amorphous InGaZnO<sub>4</sub>, O atom (bonded to 2 Ga and 1 Zn at 1.87 to 2.00 Å), no defects, quench #1 | r2SCAN with semicore states (remark: such values missed their lab check; a learned potential made the glass) | C_Q(¹⁷O): 5.45 MHz